Computed values

When a scandium–tungsten defect pair (Sc$_\text{Hf}$–W$_\text{Hf}$) in HfZrO$_{4}$ [No. 7] (polar orthorhombic phase, Hf and Zr in alternate (001) planes, charge 0, spin 1/2, about C1 symmetry, nucleus: W with 7 O at 1.94 to 2.23 Å, part of the defect and with the most spin) is calculated with DD-PBE0 on HSE06 geometries (remark: transition-metal guests' couplings missed their lab check; the orbital term is left out, and may be large; the isotropic part lacks core polarization), the b(¹⁸³W) (hyperfine tensor with A∥ = a + 2b) is -35.4 MHz.